First-principles data

We ran r²SCAN+SOC on cubic CdNi2Sc [No. 225] and found that its density of states within about 0.2 eV of the Fermi level is 0.706 states/eV per atom.

We ran WC on orthorhombic B2Ir [No. 59] and found that its density of states within about 0.2 eV of the Fermi level is 0.272 states/eV per atom.

We ran DFT-LDA on hexagonal AsHfPZr [No. 187] and found that its density of states within about 0.2 eV of the Fermi level is 0.241 states/eV per atom.

We ran PBEsol+SOC on Ir2Rh3Ag [P3m1] and found that its density of states within about 0.2 eV of the Fermi level is 1.216 states/eV per atom.

When hexagonal In3Ru2Ti3 [No. 189] is calculated with r2SCAN meta-GGA, the density of states within about 0.2 eV of the Fermi level is 0.751 states/eV per atom.

When tetragonal SiU3 [No. 139] (Fmmm input geometry) is calculated with r2SCAN meta-GGA, the density of states within about 0.2 eV of the Fermi level is 1.825 states/eV per atom.

We ran vdW-DF-C09 on Mg2Cd3InCu2 [C222] (on the lattice of Mg2Cd3AgCu2) (remark: doubtful) and found that its density of states within about 0.2 eV of the Fermi level is 0.350 states/eV per atom.

We ran TM on hexagonal Bi2FeTa6 [No. 189] (using the Ta6FeSb2 cell parameters) and found that its density of states within about 0.2 eV of the Fermi level is 0.599 states/eV per atom.

When rhombohedral CoFe4Sn2 [No. 166] is calculated with GGA-PBEsol, the density of states within about 0.2 eV of the Fermi level is 0.667 states/eV per atom, the spin polarisation near the Fermi level is -14.08 % and the largest spin moment on one atom is 2.450 μB.

When Zr2Mn3Ga [R-3m] (at 5 GPa) is calculated with BLYP, the density of states within about 0.2 eV of the Fermi level is 1.050 states/eV per atom.

We ran LAK on monoclinic Ge2HfSi2Ta3 [No. 6] and found that its density of states within about 0.2 eV of the Fermi level is 0.493 states/eV per atom.

We ran GGA-PBEsol on tetragonal NbSn [No. 139] and found that its density of states within about 0.2 eV of the Fermi level is 0.744 states/eV per atom and its mean Fermi velocity is 3.628 10⁵ m/s.

We ran r²SCAN-L on cubic GaIrLiNi [No. 216] (using the MgIrNiGa cell parameters) and found that its density of states within about 0.2 eV of the Fermi level is 0.398 states/eV per atom, its mean Fermi velocity is 5.861 10⁵ m/s and its largest spin moment on one atom is 0.005 μB.

We ran r2SCAN meta-GGA on monoclinic Pd7Sn3 [No. 12] (+1% equibiaxial strain in (001)) and found that its density of states within about 0.2 eV of the Fermi level is 0.398 states/eV per atom, its energy relative to the unstrained cell is 1.633 meV/atom and its mean in-plane stress, positive in tension is 1.523 GPa.

When tetragonal AlFeGe [No. 131] is calculated with vdW-DF3-opt1, the density of states within about 0.2 eV of the Fermi level is 0.629 states/eV per atom, the shear modulus (Hill average) is 80.70 GPa, the Young's modulus (Hill average) is 203.9 GPa, the energy relative to the P4/nmm structure is 89.47 meV/atom, the Poisson's ratio (Hill average) is 0.263 and the longitudinal speed of sound in a polycrystal is 6.488 km/s.

We ran r²SCAN+D3(BJ) on GaAlNBi [Pmn21] (on the lattice of GaAlNSb) and found that its density of states within about 0.2 eV of the Fermi level is 0.304 states/eV per atom.